{"compound": "LaZn2GaAl", "space_group": "Imm2", "method": "rMS-RPBEl", "remark": "doubtful: it includes the strain energy of another functional's geometry", "energy of formation [eV/atom]": -0.5}